Computed values

| crystal | case | method | remark | +1/0 CTL referenced to the VBM of amorphous InGa$_3$Zn$_2$O$_8$ [eV] |
|---|---|---|---|---|
| vacant O site near the boundary between non-crystalline Al$_2$O$_3$ and non-crystalline InGa$_3$Zn$_2$O$_8$ | 0.4 Å into the amorphous Al2O3 from interface 2 | r2SCAN meta-GGA | one site in one model; one charge is only metastable; a nearby site is lower; a lower state of another sort isn't counted; the same calculation in HSE06 missed its lab check | 1.89 |